Simulation summary

- bare Rh(111), band of the symmetric Ti-Cl stretch of Cl bonded to Rh and Ti (mixed with the Rh-Cl stretch of Cl bonded to Rh and Ti; one mode per cell) at the reacting site after the step TiCl4 → TiCl3* + Cl*, 1.0 nm² cell: DFT-PBEsol (remark: not checked against measurements; the product may have lower forms) infrared intensity I_⊥ (per cell, field perpendicular to the surface plane) 12 km/mol
- cubic boron nitride (BN) (F-43m, no. 216), Ni replacing B, total magnetic moment 2 μB for q = +1 and 3 μB for q = 0: hybrid DFT (HSE06) generalised configuration coordinate offset ΔQ between the +1 and 0 charge states 0.51 amu^½ Å, ΔR_max between charge states +1 and 0 0.05 Å
- surface reaction between WO2Cl2* and Si(CH3)3* giving WO2Cl* and SiCl(CH3)3* on tungsten (110): harmonic transition-state theory on rev-vdW-DF2 (remark: this method missed its lab check on barriers; a pose with a barely broken bond is lower; an earlier saddle may be higher) log₁₀(k_1/s⁻¹), forward step, per site with θ = 1 for each adsorbed reactant, T = 200 °C -4.2, log₁₀(k_1/s⁻¹), forward step, per site with θ = 1 for each adsorbed reactant, T = 300 °C -0.9, log₁₀(k_1/s⁻¹), forward step, per site with θ = 1 for each adsorbed reactant, T = 400 °C 1.4
- surface reaction IrCl(CO)3(ads) → IrCl(CO)2(ads) + CO(ads) on NH-covered Ir(111) (5.8 NH per nm²), slab cell with a surface area of 1.03 nm²: r²SCAN+rVV10//rev-vdW-DF2 (remark: the same calculation in rev-vdW-DF2 missed its lab check on clean surfaces' barriers; a bond is so stretched that an adsorbate may be little more than its pieces; the layer rearranges into a higher form than its reference, and a lower one may exist) energy barrier for the surface reaction from the adsorbed initial state 0.26 eV
- distorted form of the adsorbate-free c-TaN(100) surface, Si atom (bonded to H and 3 C) of intact adsorbed SiHMe3, adsorbed at an areal density of 0.65/nm²: r²SCAN+rVV10 (remark: the thin slab distorts; the surface is metastable, as it has a lower form; at best metastable, as a reacted form is lower) bond distance R(Si–H) 1.51 Å, bond distance R(Si–C) 1.86 Å, vertical distance above the highest heavy atom of the adsorbate-free surface 2.6 Å
- isolated Au adatom at the B-type step (triangular microfacet) on Os(0001): transition-state theory on PBEsol with r²SCAN+rVV10's prefactor (remark: the same calculation in r2SCAN+rVV10 missed its lab check on barriers; only a scale, as the barrier is under 3 kT) Γ_hop per path on the terrace at 400 °C 8.3e+10 s⁻¹
- alpha-quartz germanium oxide, Al replacing Ge complexed with the H interstitial, charge +1, spin 1/2, about C1 symmetry, nucleus: Al with 4 O at 1.69 to 1.82 Å, part of the defect, 1.82 Å from the atom with the most spin: hybrid DFT (HSE06) (remark: HSE06, which gave the structure, may spread the hole too far; the isotropic part lacks core polarization) ²⁷Al Fermi contact coupling A_iso -29.4 MHz, ²⁷Al anisotropic hyperfine constant b (A∥ = a + 2b) 1.02 MHz
- a single Sb adatom on Ru(10-10): RPBE (remark: the same calculation in r2SCAN+rVV10 missed its lab check on barriers; the program warned about an electronic state; the slab's magnetism may be an artefact) E_d (hopping, easiest direction) 0.366 eV, ΔE_hop, second easiest direction 1.018 eV
- α-Al2O3 (R-3c), Mg on Al's site next to interstitial Cu, charge +1, spin 1/2, about C1 symmetry, nucleus: O with 3 Al at 1.86 to 2.04 Å, 1 Cu at 1.95 Å and 1 Mg at 2.08 Å, 1.95 Å from the atom with the most spin: r²SCAN on HSE06 geometries e²qQ/h for ¹⁷O -2.00 MHz, net spin within the atom's Voronoi cell 0.084 electrons
- amorphous In-Ga-O with In:Ga = 1:2, O atom (bonded to 3 Ga; 3.55 Å from the defect) at an O vacancy (charge 0; the missing O was bonded to 2 In and 2 Ga; nearest metals Ga at 1.5 Å, In at 1.8 Å, In at 2.2 Å, Ga at 2.5 Å and Ga at 3.7 Å): DFT (r2SCAN) (remark: such values missed their lab check; a learned potential made the glass) nuclear quadrupole coupling constant C_Q of ¹⁷O 6.03 MHz, EFG asymmetry parameter η 0.28
- OsAl (Pm-3m), In on Al's site, rich limits set by the pure elements or spontaneous vacancies, ignoring other compounds: RPBE on r²SCAN geometries (remark: not checked against measurements) In impurity formation energy in the Os-rich limit, referenced to bulk In 1.92 eV, In impurity formation energy in the Al-rich limit, referenced to bulk In 2.65 eV
- shorted metal-ferroelectric-metal structure of Pca2_1 HfO2(111) with Ru(0001) as top and bottom electrodes, 6 cation planes thick, hcp Ru strained to fit the film, abrupt single-domain model, polarization counted from cubic fluorite, with 1/2 O added for each outermost cation at its top interface, polarized away from the top interface, at the interface that the polarization points toward: r²SCAN+rVV10 (remark: not checked against measurements) interfacial separation (outermost film cations to first electrode plane) 2.82 Å, intralayer buckling of the electrode's 1st layer 0.16 Å, area-normalized Bader charge of the adjacent half-electrode -0.64 e/nm², mean Bader charge q_Bader of the film's outermost O -1.27 e, max. height of film O above the film's terminating cation layer 0.81 Å